Calculated properties

crystal; system; method; remark; result
monoclinic HfO₂(001) film on an amorphous SiO₂ substrate; "Si atom (bonded to 3 O at 1.68 to 1.71 Å and 1 Hf at 2.86 Å; 1.3 Å from the defect's centre; 0.6 Å into the amorphous SiO2 from the interface) at an O vacancy (charge -1; spin moment 1 μB; 0.6 Å into the amorphous SiO2 from the interface) in a stack"; r2SCAN ΔSCF on HSE06 geometries; "atoms' shifts narrowly missed their lab check; one small model of the interface; the mean of any spin-split line; the frozen core made Si's shifts 12% too large in test molecules"; core-level Si 2p binding-energy shift (relative to the mean line inside the amorphous SiO2 without the defect) -2.69 eV
amorphous SiO₂ with an amorphous Hf₀.₅Zr₀.₅O₂ overlayer; "Si atom (bonded to 3 O at 1.66 to 1.70 Å and 1 Zr at 2.88 Å; 1.4 Å from the defect's centre; 0.9 Å into the amorphous SiO2 from the interface) at an O vacancy (charge 0; 0.3 Å into the amorphous Hf0.5Zr0.5O2 from the interface) in a stack"; PBEsol ΔSCF on HSE06 geometries; "atoms' shifts narrowly missed their lab check; one small model of the interface; the frozen core made Si's shifts 12% too large in test molecules"; "core-level Si 2p binding-energy shift (relative to the mean line inside the amorphous SiO2 without the defect) -1.69 eV; initial-state part of the Si 2p shift (relative to the mean line inside the amorphous SiO2 without the defect) -0.90 eV; final-state (screening) part of the Si 2p shift (relative to the mean line inside the amorphous SiO2 without the defect) -0.79 eV"